## cubic CoAl3 (space group Pm-3m, no. 221)
LDA results
density of states within about 0.2 eV of the Fermi energy: 0.379 states/eV per atom
mean magnitude of the group velocity on the Fermi surface: 5.530 10⁵ m/s

## KSnO3 (space group P4mm), +1.8% shear strain between [100] and [001]
r2SCAN results
density of states within about 0.2 eV of the Fermi energy: 0.990 states/eV per atom
elastic strain energy: 0.419 meV per atom
shear stress σs: 0.456 GPa